Calculated properties

Within r2SCAN-D4//ωB97X-D3(BJ), gaseous Rh(dmae)⁻ (quartet, anion of: (2-dimethylaminoethoxo)rhodium) (remark: the doublet is spin-contaminated, so the true gap may differ much; a ground state's spin is unsure) is found to have an electronic energy of the doublet relative to the quartet of 0.15 eV.
Within r2SCAN-D4//ωB97X-D3(BJ), gaseous Ta(NH2)⁺ (quartet, cation of: amidotantalum) (remark: the doublet is spin-contaminated, so the true gap may differ much; a ground state's spin is unsure) is found to have an electronic energy of the doublet relative to the quartet of 0.22 eV.